First-principles data

SnPb3S4 in Pm-3m, no. 221 | MACE-MPA-0 (machine-learned potential) (remark: doubtful: the cell and its end members may not have kept one structure) | formation energy referenced to the Fm-3m phases of PbS and SnS 4.100 meV atom⁻¹
Sn3PbS4 in Pm-3m, no. 221 | MS2 (remark: doubtful: it includes the strain energy of another functional's geometry) | formation energy referenced to the Fm-3m phases of PbS and SnS 5.655 meV atom⁻¹
SnPbS2 in P4/mmm, no. 123 | PBE0 (remark: doubtful: it includes the strain energy of another functional's geometry) | formation energy referenced to the Fm-3m phases of PbS and SnS 16.91 meV atom⁻¹